Simulation summary

Task: estimate the HSE06 ΔSCF on r2SCAN geometries result for the (V_Ca + Hᵢ) complex in fluorite CaF₂ (charge -1, atom: Ca with 8 F at 2.25 to 2.41 Å, 3.8 Å from the defect) (remark: such values missed their lab check, which had only other elements).
Answer: change in calcium 2p binding energy from its perfect-crystal value -0.71 eV